First-principles data

We ran DFT-PBEsol on ZrSiC2 (P63mc, No. 186) (remark: doubtful) and found that its static dielectric constant ε_0 is 20.0.